According to HISS, the (10-11) surface plane of Ba2Sr7 in P-3m1 (10.5 Å slab) has a work function φ of 2.5 eV.

At the DFT (PBEsol) level, GeLiPdSc in F-43m shows an elastic stiffness coefficient c44 of 88.76 GPa and a Poisson's ratio (Voigt–Reuss–Hill average) of 0.286.

According to r2SCAN meta-GGA, a neutral In(Ga) center (site 2 of 3) in AlGa3In3Sb7 in Cm (42-atom simulation cell, with respect to the elemental phases) has an energy of formation of -0.1 eV.

When MgSiO3 (enstatite, Pbca) is measured, the band gap is 8.8 eV (300 K, normal-incidence specular reflectance). According to HSE06 hybrid DFT, bridgmanite (MgSiO3) in Pnma has a calculated max. energy gap near E_F of 7.790 eV and a calculated E_LUMO − E_HOMO of 7.790 eV.

According to r2SCAN+SOC, the (10-10) surface plane of AuCu2Hf3Zn3 in P-62m (12.0 Å slab) (remark: doubtful: it includes the strain energy of another functional's geometry) has a surface energy γ of 2.4 J/m^2.

At the HSE06 hybrid DFT level, the (001) surface plane of AlAu4 in P2_13 (6.9 Å slab) shows a work function φ of 4.8 eV.

According to r2SCAN meta-GGA, the (001) surface plane of AgO2Pt in P2/m (14.0 Å slab) has a surface energy γ of 0.7 J/m^2.

According to HSE06 hybrid DFT, a neutral V(Fe) center in FeMn3Si4 in R3 (32-atom simulation cell, with respect to the elemental phases) (remark: doubtful: it includes the strain energy of another functional's geometry) has an energy of formation of 1.3 eV.

At the r2SCAN+rVV10 level, a Mn(Cu) center in As2CuLu in P4/nmm (1 in every 8 substituted) shows an average DOS within approximately ±0.4 eV of the Fermi level of 0.194 states/eV per atom, a degree of spin polarisation around E_F of 7.62 %, a total spin magnetic moment of the cell of 4.536 μB and a maximum spin magnetic moment on a single atom of 3.903 μB.

According to WC, the (001) surface of ZrF4 in P21/c (15.3 Å film) has an ionisation energy of 9.6 eV.

At the HSE06 hybrid DFT level, the (110) surface plane of CuSe3TlZr in Cmcm (11.0 Å slab) shows a calculated lowest direct band-gap energy E_dir of 1.653 eV.

At the r2SCAN+rVV10 level, a Br(S) center (site 3 of 4) in ordered SnS1.6Se0.4 in P-3m1 (1 in every 24 substituted) (remark: doubtful) shows a ΔE_sub of 0.2 eV.